Computed values

Crystal; Symmetry; Case; Method; Remark; Cleavage energy E_cl [J/m²]
Sr2ZnO2I2; I4/mmm; sheet, 3 layers; HSE06+D3; -; 0.2
HfTeSe4; C2/m; two-dimensional crystal, layer count 3; PET-OMat-S+D3(BJ) (machine-learned potential); -; 0.4
VNb3Te8; R-3m; two-dimensional crystal, 1L; rVV10; not the ground state; 0.4
PtSe2; R-3m; sheet, 1 layer; r²SCAN+rVV10; -; 0.3